clean Pt(111), C atom (in C9H9O3Ru; bonded to O and Ru) of the adsorbed product of the step Ru(dmbd)(CO)3 → C9H9O3Ru* + H* (Ru(dmbd)(CO)3 dissociates at a C-H bond of one of the diene's methyls; dmbd = 2,3-dimethylbutadiene), at a coverage of 0.94/nm² by r2SCAN+rVV10 (remark: the program warned about the relaxation's electronic state; the product may have lower forms) -> bond length C-O 1.15 Å, bond length C-Ru 1.87 Å, height above the adsorbate-free surface's top heavy atom 3.7 Å
low quartz (silica), K_i–C_Si pair, C1-symmetric defect with net charge 0 by PBEsol at r2SCAN's lattice -> bond length C-O (the shortest at the defect) 1.323 Å
p(2×2) asymmetric-dimer reconstruction of clean Si(100), C atom (bonded to O and Co; one of 2 alike) of intact adsorbed CoCp(CO)2, at a coverage of 0.85/nm² by r2SCAN+rVV10 (remark: partly dissociated, with a bond stretched by over 18%) -> bond length C-O 1.14 Å, bond length C-Co 1.75 Å, height above the adsorbate-free surface's top heavy atom 2.1 Å
Mo(110)-(2×1)-O (θ = 1/2, 3-fold hollow sites), C atom (bonded to O and W; one of 5 alike) of intact adsorbed W(CO)6, at a coverage of 0.89/nm² by r2SCAN+rVV10 (remark: at best metastable, as a reacted form is lower) -> bond length C-O 1.15 Å, bond length C-W 2.01 Å, height above the adsorbate-free surface's top heavy atom 4.1 Å
clean Cu(111), C atom (in C4FeO4; bonded to O and Fe; one of 2 alike) of reacted Fe(CO)5 (split into C4FeO4 (on Cu) and CO (on Cu)), at a coverage of 1.14/nm² by r2SCAN+rVV10 (remark: other products may be lower) -> bond length C-O 1.15 Å, bond length C-Fe 1.76 Å, height above the adsorbate-free surface's top heavy atom 2.7 Å
bare, unpassivated (110) NiAl, C atom (bonded to O and W; one of 4 alike) of intact adsorbed W(CO)6, at a coverage of 1.08/nm² by r2SCAN+rVV10 (remark: at best metastable, as a reacted form is lower) -> bond length C-O 1.15 Å, bond length C-W 2.06 Å, height above the adsorbate-free surface's top heavy atom 2.8 Å
bare Ru(0001), C atom (bonded to O and 2 C, and to Ru of the surface) of intact adsorbed acetone, coverage 0.99 per nm² by r2SCAN+rVV10 -> bond length C-O 1.40 Å, bond length C-C 1.50 Å, bond length C-Ru (to the surface) 2.12 Å, height above the adsorbate-free surface's top heavy atom 2.2 Å
bare, unpassivated (110) RuAl, C atom (bonded to O and Mo, and to 2 Ru of the surface) of intact adsorbed Mo(CO)6, at a coverage of 1.00/nm² by r2SCAN+rVV10 (remark: at best metastable, as a reacted form is lower) -> bond length C-O 1.23 Å, bond length C-Mo 2.39 Å, shortest bond length C-Ru (to the surface) 1.93 Å, longest bond length C-Ru (to the surface) 2.30 Å, height above the adsorbate-free surface's top heavy atom 1.6 Å
gaseous bis(acetylacetonato)nickel (Ni(acac)2), C atom (bonded to O and 2 C; one of 4 alike), isolated molecule by r2SCAN+rVV10 -> bond length C-O 1.27 Å, shortest bond length C-C 1.39 Å, longest bond length C-C 1.50 Å
gaseous phenol, C atom (bonded to O and 2 C), single molecule in vacuum by r2SCAN+rVV10 -> bond length C-O 1.36 Å, bond length C-C 1.39 Å
Ir(111), with a quarter layer of O in fcc hollows (2×2), C atom (in C4O4W; bonded to O and W; one of 3 alike) of reacted W(CO)6 (split into C4O4W (on Ir and O) and 2 × CO (on Ir)), coverage 0.98 per nm² by r2SCAN+rVV10 (remark: other products may be lower) -> bond length C-O 1.14 Å, bond length C-W 2.00 Å, height above the adsorbate-free surface's top heavy atom 2.1 Å
monoclinic HfO2 (space group P21/c), C on O's site next to Y on Hf's site, charge 0, at a 3-fold site of O, C1 symmetry by RPBE at r2SCAN's lattice -> bond length C-O (at the defect) 1.478 Å